First-principles data

SrRu₂BGe₂ [P4/mmm, tetragonal], neutral C in an interstitial position, supercell of 24 atoms by revTPSS => near-Fermi-level density of states (DOS, window half-width ≈ 0.4 eV) 0.284 states/eV per atom
TaRh [P4/nmm, tetragonal], Hf substituting for Ta, site fraction 1/16 by r²SCAN => near-Fermi-level density of states (DOS, window half-width ≈ 0.4 eV) 0.833 states/eV per atom